Calculated properties

With r2SCAN ΔSCF on r2SCAN+rVV10 geometries, we obtain for a surface Zn atom (bonded to 4 O; 1.3 Å below the adsorbate-free surface's top heavy atom; one of 3 alike) beside the adsorbed product of the step O-H* + InEt3 → O-InEt2* + C2H6 on hydroxylated wurtzite ZnO(0001), with 5.6 bridging OH per nm² (coverage 0.92 per nm²) (remark: its lab check passed, but had no case like this; the slab has an unscreened polarization field; the slab's own field lowers the top's lines by roughly 0.2 eV against the substrate's; the product may have lower forms) a core-level Zn 2p3/2 binding-energy shift (relative to the substrate's own line) of 0.57 eV and an initial-state part of the Zn 2p3/2 shift (relative to the substrate's own line) of 0.38 eV.